Calculated properties

TaGe [P213] | r²SCAN | elongation of the equilibrium shape: 1 | flatness of the equilibrium shape: 1 | mean surface energy of the equilibrium shape: 1.874 J/m² | formation energy of a 5 nm particle: -0.067 eV per atom | sphericity of the equilibrium shape: 0.94
Rh₃Cr₂ [I4/mmm, #139] | r²SCAN+rVV10 | bulk modulus: 210 GPa